First-principles data

DFT (r2SCAN) run on CdO in P63/mmc, (0001) surface, 4.7 Å film finished: theoretical band gap = 0.98 eV [experiment: bulk CdO (Fm-3m): optical gap 2.5 eV]
BLYP run on tetragonal Co3Ag2Cu2(100) surface in I4mm, No. 107, 5.3 Å thick finished: theoretical band gap = 0.00 eV
DFT (PBEsol) run on monoclinic LiBa2AlS4 in P21/m, No. 11 finished: theoretical band gap = 2.06 eV
hybrid DFT (HSE06) run on Rb3K2CuP2 in R-3m finished: theoretical band gap = 1.60 eV
DFT (LDA) run on tetragonal TaCo4Al5(101) surface in P4/mmm, No. 123, 11.1 Å thick finished: theoretical band gap = 0.00 eV
BLYP run on cubic Mo6CoRh in Pm-3, No. 200 finished: theoretical band gap = 0.00 eV
hybrid DFT (HSE06) run on Zr3Ni in Cmcm, (110) surface, 12.3 Å film finished: theoretical band gap = 0.00 eV
hybrid DFT (HSE06) run on monoclinic Fe2Pt4Ni3(110) surface in C2/m, No. 12, 10.2 Å thick finished: theoretical band gap = 0.00 eV